Compound	Theory	Remark	Log10 of the high-pressure rate constant in s⁻¹ (200 °C)	Log10 of the high-pressure rate constant in s⁻¹ (300 °C)	Log10 of the high-pressure rate constant in s⁻¹ (400 °C)
the gas-phase reaction In(OEt) → In(OH) + C2H4	transition-state theory on r²SCAN-D4//PBE0-D3(BJ)	not checked against measurements	-14.0	-9.1	-5.7